Relaxed structures from a DFT study of atomic Br adsorbed on Al/Sc-terminated Al3Sc(111) precovered with 8.6 Br per nm²

They can include metastable forms and reference structures, such as a clean host or a free molecule. Learned potentials proposed many of the starting structures, and made any amorphous part.

A slab (Al48Br11Sc16), relaxed in rev-vdW-DF2 with the first 32 atoms held:
75
Lattice="11.5808 0 0 -5.7904 10.0292 0 0 0 22.5" pbc="T T F"
Sc 0 0 6
Al 2.895 0 6
Sc 5.79 0 6
Al 8.686 0 6
Al -1.448 2.507 6
Al 1.448 2.507 6
Al 4.343 2.507 6
Al 7.238 2.507 6
Sc -2.895 5.015 6
Al 0 5.015 6
Sc 2.895 5.015 6
Al 5.79 5.015 6
Al -4.343 7.522 6
Al -1.448 7.522 6
Al 1.448 7.522 6
Al 4.343 7.522 6
Al 1.448 0.836 8.364
Al 4.343 0.836 8.364
Al 7.238 0.836 8.364
Al 10.133 0.836 8.364
Sc 0 3.343 8.364
Al 2.895 3.343 8.364
Sc 5.79 3.343 8.364
Al 8.686 3.343 8.364
Al -1.448 5.85 8.364
Al 1.448 5.85 8.364
Al 4.343 5.85 8.364
Al 7.238 5.85 8.364
Sc -2.895 8.358 8.364
Al 0 8.358 8.364
Sc 2.895 8.358 8.364
Al 5.79 8.358 8.364
Al 0.024 1.642 10.748
Sc 2.885 1.66 10.719
Al -1.502 4.183 10.736
Al 1.454 4.199 10.731
Al 4.296 4.173 10.681
Al -2.889 6.643 10.746
Sc 0.001 6.688 10.749
Al 2.908 6.665 10.703
Al -4.399 9.183 10.727
Al -1.426 9.233 10.726
Al 1.397 9.212 10.73
Al 4.365 9.229 10.738
Al 5.78 1.671 10.769
Sc 8.684 1.673 10.757
Al 7.236 4.202 10.756
Sc 5.778 6.666 10.773
Al 1.48 2.521 13.045
Al 7.176 2.517 13.005
Al -1.392 2.567 13.001
Al 4.304 2.63 13.008
Al 0.011 4.959 12.985
Al -1.513 7.534 12.989
Al 4.278 7.538 12.984
Al -4.322 7.568 13.01
Al 1.477 7.601 12.979
Al -2.884 9.956 12.971
Al 2.916 9.977 12.995
Al 5.749 4.918 13.081
Sc 2.874 5.043 13.149
Sc 0.02 0.015 13.282
Sc 5.774 0.032 13.262
Sc 8.663 5.01 13.288
Br 3.871 0.218 15.188
Br 6.724 1.698 15.228
Br 9.638 3.329 15.228
Br 1.092 4.953 15.182
Br 3.898 6.507 15.178
Br -1.884 6.669 15.219
Br -4.824 8.359 15.24
Br 0.929 8.356 15.213
Br 3.869 10.009 15.222
Br 1.014 1.68 15.263
Br 6.761 4.999 15.286

A slab (Al48Br11Sc16), relaxed in rev-vdW-DF2 with the first 32 atoms held:
75
Lattice="11.5808 0 0 -5.7904 10.0292 0 0 0 22.5" pbc="T T F"
Sc 0 0 6
Al 2.895 0 6
Sc 5.79 0 6
Al 8.686 0 6
Al -1.448 2.507 6
Al 1.448 2.507 6
Al 4.343 2.507 6
Al 7.238 2.507 6
Sc -2.895 5.015 6
Al 0 5.015 6
Sc 2.895 5.015 6
Al 5.79 5.015 6
Al -4.343 7.522 6
Al -1.448 7.522 6
Al 1.448 7.522 6
Al 4.343 7.522 6
Al 1.448 0.836 8.364
Al 4.343 0.836 8.364
Al 7.238 0.836 8.364
Al 10.133 0.836 8.364
Sc 0 3.343 8.364
Al 2.895 3.343 8.364
Sc 5.79 3.343 8.364
Al 8.686 3.343 8.364
Al -1.448 5.85 8.364
Al 1.448 5.85 8.364
Al 4.343 5.85 8.364
Al 7.238 5.85 8.364
Sc -2.895 8.358 8.364
Al 0 8.358 8.364
Sc 2.895 8.358 8.364
Al 5.79 8.358 8.364
Sc 8.686 1.658 10.716
Al -1.464 4.198 10.726
Al 1.497 4.181 10.737
Al 7.281 4.172 10.681
Al 2.879 6.641 10.748
Al -2.917 6.668 10.709
Al -4.373 9.229 10.733
Al -1.408 9.209 10.73
Al 1.416 9.23 10.72
Al 4.389 9.184 10.73
Al -0.03 1.644 10.75
Sc 2.886 1.67 10.758
Al 5.791 1.672 10.773
Al 4.338 4.199 10.755
Sc -0.01 6.685 10.751
Sc 5.791 6.664 10.772
Al 4.38 2.518 13.007
Al 10.092 2.522 13.041
Al 1.383 2.568 12.998
Al 7.255 2.626 12.995
Al -0.031 4.952 12.986
Al -4.299 7.538 12.989
Al 1.493 7.537 12.994
Al -1.49 7.6 12.975
Al 4.303 7.563 13.003
Al -2.935 9.973 12.995
Al 2.861 9.953 12.967
Al 5.811 4.91 13.082
Sc -2.895 5.037 13.154
Sc 5.786 0.031 13.26
Sc 11.543 0.015 13.278
Sc 2.897 5.011 13.29
Br 7.69 0.237 15.181
Br 4.836 1.705 15.229
Br 1.922 3.335 15.23
Br -1.114 4.961 15.182
Br 7.663 6.517 15.181
Br 1.863 6.675 15.225
Br -0.951 8.361 15.211
Br 4.799 8.365 15.231
Br -3.89 10.017 15.219
Br 10.551 1.685 15.262
Br 4.801 5.008 15.284

A slab (Al48Br11Sc16), relaxed in rev-vdW-DF2 with the first 32 atoms held:
75
Lattice="11.5808 0 0 -5.7904 10.0292 0 0 0 22.5" pbc="T T F"
Sc 0 0 6
Al 2.895 0 6
Sc 5.79 0 6
Al 8.686 0 6
Al -1.448 2.507 6
Al 1.448 2.507 6
Al 4.343 2.507 6
Al 7.238 2.507 6
Sc -2.895 5.015 6
Al 0 5.015 6
Sc 2.895 5.015 6
Al 5.79 5.015 6
Al -4.343 7.522 6
Al -1.448 7.522 6
Al 1.448 7.522 6
Al 4.343 7.522 6
Al 1.448 0.836 8.364
Al 4.343 0.836 8.364
Al 7.238 0.836 8.364
Al 10.133 0.836 8.364
Sc 0 3.343 8.364
Al 2.895 3.343 8.364
Sc 5.79 3.343 8.364
Al 8.686 3.343 8.364
Al -1.448 5.85 8.364
Al 1.448 5.85 8.364
Al 4.343 5.85 8.364
Al 7.238 5.85 8.364
Sc -2.895 8.358 8.364
Al 0 8.358 8.364
Sc 2.895 8.358 8.364
Al 5.79 8.358 8.364
Al -0.015 1.627 10.748
Al 5.769 1.652 10.709
Al -1.478 4.215 10.72
Al 1.495 4.169 10.73
Al 4.314 4.214 10.734
Al 7.278 4.194 10.73
Sc 0.002 6.673 10.717
Al -1.404 9.186 10.681
Al 1.432 9.213 10.726
Al 4.393 9.196 10.737
Sc 2.897 1.65 10.771
Sc 8.676 1.671 10.751
Al -2.893 6.687 10.773
Al 2.866 6.658 10.751
Sc 5.782 6.685 10.757
Al -4.347 9.214 10.755
Al -1.401 2.522 12.995
Al 1.41 2.547 13.002
Al 4.387 2.523 12.989
Al 7.196 2.585 12.976
Al -0.033 4.937 12.967
Al 5.752 4.959 12.995
Al -4.303 7.532 13.008
Al 1.407 7.537 13.046
Al -1.429 7.641 12.996
Al 4.279 7.582 12.998
Al 2.865 9.966 12.987
Al -2.872 9.925 13.08
Sc 5.791 0.021 13.155
Sc -2.899 5.044 13.26
Sc 2.859 5.03 13.28
Sc -5.787 10.025 13.291
Br 4.769 1.502 15.182
Br 10.551 1.657 15.226
Br 1.905 3.348 15.23
Br 7.737 3.345 15.212
Br 4.797 5.001 15.22
Br -0.993 5.25 15.183
Br -3.848 6.717 15.229
Br 4.818 8.348 15.23
Br 1.782 9.973 15.183
Br 1.867 6.696 15.265
Br -3.882 10.02 15.283
